Sr4Ti3VO12 (I4/mmm, tetragonal)
functional: r2SCAN+U shifted to the HSE06 gap
refractive index at 589 nm (across c): 2.34
refractive index at 589 nm (along c): 2.33

CsNa3U4Mo2O20 (P-1, triclinic)
functional: r2SCAN shifted to the HSE06 gap
refractive index at 589 nm (at 11° from c): 1.98
refractive index at 589 nm (at 25° from a): 1.99
refractive index at 589 nm (at 31° from b): 2.00

Ba2NdMoO6 (P-1)
functional: r2SCAN+U shifted to the HSE06 gap
refractive index at 589 nm (at 52° from b): 2.26
refractive index at 589 nm (at 19° from c): 2.27
refractive index at 589 nm (at 28° from a): 2.32

Ba4GeI4 (C2/m)
functional: r2SCAN+rVV10 shifted to the HSE06 gap
refractive index at 589 nm (nearly perpendicular to the bc plane): 2.01
refractive index at 589 nm (along b): 2.16
refractive index at 589 nm (at 3° from c): 2.22